Computed values

r2SCAN+rVV10 run on Cs2Cu2CrTe4 (space group C2/m) finished: average Bader charge of Cs = 0.73 e, average Bader charge of Cu = 0.20 e, average Bader charge of Cr = 1.06 e, average Bader charge of Te = -0.73 e
r2SCAN+rVV10 run on K3Br2F (space group Pnma) finished: average Bader charge of K = 0.85 e, average Bader charge of Br = -0.83 e, average Bader charge of F = -0.88 e
r²SCAN run on ZrLa4N5 (space group I4) finished: average Bader charge of La = 1.73 e, average Bader charge of Zr = 2.18 e, average Bader charge of N = -1.82 e
r²SCAN run on Ca2BaF8 (space group C2/m) finished: average Bader charge of Ba = 1.75 e, average Bader charge of Ca = 1.67 e, average Bader charge of F = -0.64 e
r²SCAN run on Au14InAl (space group Amm2) finished: average Bader charge of Au = -0.20 e, average Bader charge of In = 0.98 e, average Bader charge of Al = 1.82 e
r²SCAN run on Os2Na2O7 (space group Imma) finished: average Bader charge of Na = 0.90 e, average Bader charge of Os = 2.62 e, average Bader charge of O = -1.01 e
r²SCAN run on Al2AuPd2 (space group P4/mbm) finished: average Bader charge of Pd = -1.66 e, average Bader charge of Au = -0.45 e, average Bader charge of Al = 1.89 e
r²SCAN run on Ga2Cu3Ca2 (space group C2/m) finished: average Bader charge of Ca = 1.35 e, average Bader charge of Cu = -0.53 e, average Bader charge of Ga = -0.56 e
r²SCAN run on Nd4Si3S12 (space group R3c) finished: average Bader charge of Nd = 2.01 e, average Bader charge of Si = 2.71 e, average Bader charge of S = -1.35 e
r2SCAN+rVV10 run on NaSeO2 (space group P2/c) finished: average Bader charge of Na = 0.89 e, average Bader charge of Se = 1.44 e, average Bader charge of O = -1.16 e
r²SCAN run on SnAuRh2 (space group Fm-3m) finished: average Bader charge of Rh = -0.28 e, average Bader charge of Au = -0.30 e, average Bader charge of Sn = 0.86 e
r²SCAN run on InScNa2S4 (space group P2/m) finished: average Bader charge of Na = 0.86 e, average Bader charge of Sc = 1.91 e, average Bader charge of In = 1.47 e, average Bader charge of S = -1.28 e
r²SCAN run on CaNi3P2 (space group C2/m) finished: average Bader charge of Ca = 1.38 e, average Bader charge of Ni = 0.02 e, average Bader charge of P = -0.72 e
r²SCAN run on PuAgTlS3 (space group Cmcm) finished: average Bader charge of Tl = 0.66 e, average Bader charge of Ag = 0.32 e, average Bader charge of Pu = 1.93 e, average Bader charge of S = -0.97 e
r²SCAN run on Ni3CrCa2P4 (space group P-4m2) finished: average Bader charge of Ca = 1.39 e, average Bader charge of Cr = 0.85 e, average Bader charge of Ni = -0.08 e, average Bader charge of P = -0.85 e
r²SCAN run on Cu2PdGe (space group I-4m2) finished: average Bader charge of Cu = 0.15 e, average Bader charge of Pd = -0.42 e, average Bader charge of Ge = 0.12 e